Formula	Space group	Theory	Result
LaYAs	I4/mmm, No. 139	r2SCAN+rVV10	site moments (La) 0.09 μB; site moments (Y) 0.12 μB
Li2PbNpCl8	P-1, No. 2	r2SCAN+rVV10	site moments (Np) 2.85 μB
CuMnS2	I-42d, No. 122	r2SCAN	site moments (Cu) -0.20 μB; site moments (Mn) 3.89 μB; site moments (S) -0.08 μB
PuHfCl6	C2/m	r2SCAN+rVV10	site moments (Pu) 5.17 μB; site moments (Hf) 0.19 μB
Cs3Rb2PuF9	P-3m1, No. 164	r2SCAN	site moments (Pu) 3.50 μB
CuV5O12	C2, No. 5	r2SCAN+U	site moments (Cu) -0.07 μB
MoNi4Pd	F-43m, No. 216	r2SCAN	site moments (Ni) 0.31 μB
BaCu2RhF8	C2/m	r2SCAN	site moments (Cu) 0.41 μB
Li4YNp3Se8	R-3m, No. 166	r2SCAN	site moments (Np) 3.73 μB
NpTa3O10	Fddd	r2SCAN+U	site moments (Np) 1.62 μB
LiUBr5	C2/c, No. 15	r2SCAN+U	site moments (U) 1.96 μB
CaEu(OH)2Br2	P3m1	r2SCAN	site moments (Eu) 6.71 μB